[HSE06@PBE] RbKCd2F6 (P4/mmm), on the lattice of RbKHg2F6: theoretical smallest direct gap = 6.415 eV
[revPBE+D3(BJ)] LaAgZn (P-6m2), +2% uniaxial strain along [11-20]: volume = 22.3 Å³/atom
[GGA-PBEsol] Sn3Si (P-4m2), uniaxial strain ε = +1.6% along [110]: theoretical band gap = 0.00 eV
[GGA-PBEsol] MgAgAs-type TiPtGe, (111)-plane biaxial strain: +1%, cell clamped out of plane: mean distance to the nearest neighbour = 2.571 Å, shortest distance from Pt to its first shell of neighbours = 2.571 Å, longest distance from Pt to its first shell of neighbours = 2.584 Å
[GGA-PBEsol] beta-quartz GeO2 (P6222) (remark: doubtful): hole mass (harmonic mean over directions) = 3.528 m_e
[GGA-PBEsol] VBC (P-6m2): volume = 7.5 Å³/atom
[PET-OMat-S (machine-learned potential)] SrHfC4 (C2/m): shear modulus (Hill average) = 42.81 GPa, Young's modulus (Hill average) = 113.0 GPa
[GGA-PBEsol] rock-salt NaCl (Fm-3m): static dielectric constant = 6.0 [expt.: static permittivity 5.9 (halite, at 1 MHz)]